Computed values

At the DFT-LDA level, the (100) surface plane of ZnO (zinc monoxide) [Pnma] (slab thickness = 14.2 Å) (remark: doubtful: it includes the strain energy of another functional's geometry) shows a surface energy of 0.85 J/m².

At the SevenNet-l3i5 (machine-learned potential) level, RuPtNi2Al4 intermetallic [P4mm] (remark: without LO-TO splitting) shows a highest zone-center phonon frequency of 378 cm⁻¹.